Simulation summary

compound; symmetry; case; functional; remark; result
BaAu; P63/mmc; -; PBEsol; -; θD^el 142.7 K
orthorhombic Ba₃La; Cmmm, #65; same cell size and shape as Ba₃Sr; HISS; -; softest optical mode frequency at q = 0 (negative if unstable) 17.48 cm⁻¹
orthorhombic CaAl₂Te₂Se₂; Pnc2, #30; -; PBEsol; -; total (electronic + ionic) dielectric constant 14
cubic YCo₄Ga; F4̄3m, #216; -; HSE06; -; softest optical mode frequency at q = 0 (negative if unstable) 109.6 cm⁻¹
hexagonal YAuSn; P6₃mc, #186; -; LDA; -; electronic density of states near the Fermi level (within about 0.2 eV) 0.185 states/eV per atom
monoclinic Al₃NPSb; Cm, #8; -; PBEsol; doubtful: it relaxed to a cell whose proportions differ from the given one's by over 8%; mean atomic volume 18 Å³/atom
trigonal CaBeZnTe₃; P3m1, #156; -; r2SCAN; -; mean atomic volume 31 Å³/atom
trigonal BaCdCu₂P₂; P3̄m1, #164; -; r2SCAN+SOC; -; electronic density of states near the Fermi level (within about 0.2 eV) 0.109 states/eV per atom
trigonal MnSnTaS₆; P3m1, #156; -; r2SCAN; doubtful: it includes the strain energy of another functional's geometry; ΔHf -0.8 eV per atom
triclinic Ag₂TaNb₅O₁₆; P1, #1; -; SevenNet-0 (machine-learned potential); -; "G_VRH 38.59 GPa; Young's modulus E in the Hill approximation 102.8 GPa; νH 0.332; polycrystalline longitudinal elastic wave velocity vl 5.089 km/s; polycrystalline transverse sound velocity 2.554 km/s; θD^el 362.1 K"
tetragonal MgNb₂Ni₃; P4/mmm, #123; -; HSEsol; -; theoretical E_gap 0.0 eV
rhombohedral CsIF₆ (cesium hexafluoroiodate(V)); R3̄, #148; -; SevenNet-0 (machine-learned potential); -; mean atomic volume 20 Å³/atom
tetragonal AgNiP; P4/nmm, #129; -; LDA; -; electronic density of states near the Fermi level (within about 0.2 eV) 0.702 states/eV per atom
hexagonal Co₃Si; P6₃/mmc, #194; under biaxial strain of +2% in the (101̄0) plane; rSCAN; -; electronic density of states near the Fermi level (within about 0.2 eV) 0.969 states/eV per atom
orthorhombic TaMoNiPt; Pmmm, #47; -; r2SCAN; without LO-TO splitting; highest optical phonon frequency at Γ 231 cm⁻¹
AgInBr2I2; P1; -; PBEsol; -; mean atomic volume 38 Å³/atom